Computed values

V$_{3}$W$_{3}$N$_{4}$ (110) (space group P4mm, tetragonal), 8.2 Å thick layer by MS-B86bl → vacuum work function 3.39 eV
Zr$_{3}$Pt$_{2}$Ni (space group P2$_{1}$/m, monoclinic) by r2SCAN → formation enthalpy -0.95 eV per atom
WPt (space group Amm2), Ir substituting for Pt (next to 4 Pt and 8 W), 1 in 18 by BEEF-vdW (remark: doubtful: it includes the strain energy of another functional's geometry) → ΔE$_{sub}$ -0.02 eV
CsAuS$_{2}$ (space group P4/mbm, tetragonal) by LDA (remark: doubtful: it includes the strain energy of another functional's geometry) → formation enthalpy -0.69 eV per atom